third transition state in the aqueous cleavage of the Ge-O bond of Ge(OH)F2-OSiH3 (a cluster model of SiGe's oxide) by acid hydrolysis with H3O⁺, 3 further explicit waters, etchant at 1 mol/L, associative path; at this point: H transfer / ωB97M-V/SMD//B3LYP-D4 / Wiberg index of the scissile Ge–O bond to the leaving group: 0.48 / partial charge on the central Ge from IAO population analysis: 1.84 e / intrinsic atomic orbital (IAO) charge of the departing oxygen: -0.89 e